DFT results

When BiTeO₄ (Cc) is calculated with DD-RSH-CAM with spin-orbit coupling, the calculated excess of the smallest direct bandgap over the fundamental bandgap at the DD-RSH-CAM level is 0.11 eV. When Sc₄InN₅ (I4/m) is calculated with DD-RSH-CAM with spin-orbit coupling, the calculated excess of the smallest direct bandgap over the fundamental bandgap at the DD-RSH-CAM level is 0.53 eV.